First-principles data

## alpha-quartz silicon(IV) oxide (P3₂21, no. 154), B–P defect pair (B_Si–P_Si), charge 0, C1 symmetry, local vibrational mode: the 5th highest of 6, in a phonon gap
DFT-r2SCAN results
remark: its lab check passed, but had no case like this
ω_harm: 947 cm⁻¹
harmonic vibrational frequency with the defect's ¹¹B replaced by ¹⁰B: 956 cm⁻¹

## clean Si(111)-2×2 with adatoms, band of the bend of SiH bonded to four Si (2 modes per cell) at the reacting site after the step BH3(g) → BH2* + H* (at an adatom and the nearest rest atom (bare Si and bare Si)), simulation cell of 1.5 nm²
r2SCAN+rVV10 results
remark: the product may have lower forms
ω_harm (intensity-weighted mean): 573 cm⁻¹
harmonic frequency with H replaced by D: 421 cm⁻¹